DFT results

Within r²SCAN, VWMoRu in #216 is found to have an electronic density of states near the Fermi level (within about 0.4 eV) of 0.936 states/eV per atom. A Lu$_\text{Y}$ center in MgY$_2$Rh$_4$P$_3$ in #21 (1/6 substitution) was studied in rev-vdW-DF2, where its electronic density of states near the Fermi level (within about 0.4 eV) equals 0.440 states/eV per atom. BaCaMgMoO$_6$ in #216 was studied in GGA-PBEsol, where its heat of formation equals -2.71 eV per atom. A P$_\text{N}$ center in Ti$_3$ZnN in #63 (1/6 substitution) was studied in PET-MAD-S 1.6 (machine-learned potential), where its substitution energy E$_{sub}$ equals 2.73 eV. A (110)-oriented surface of Sc$_2$HfIr$_3$ in #123 (8.8 Å slab) was studied in vdW-DF3-opt2 (remark: doubtful), where its electronic density of states near the Fermi level (within about 0.2 eV) equals 0.696 states/eV per atom. Within r2SCAN+D3(BJ), Cu$_2$VSe$_2$S$_2$ in #35 is found to have a heat of formation of -0.54 eV per atom. Within r²SCAN, a neutral Mg$_\text{i}$ center in MgGeNb$_2$O$_8$ in #8 (36 atoms per supercell) (remark: doubtful: two programs disagree under PBEsol) is found to have a cell spin magnetic moment of 0.000 Bohr magnetons and a largest on-site spin moment of 0.387 Bohr magnetons. PdCuZnAl in #99 was studied in rev-vdW-DF2, where its electronic density of states near the Fermi level (within about 0.2 eV) equals 0.283 states/eV per atom and its mean carrier speed at the Fermi energy equals 10.35 10⁵ m/s.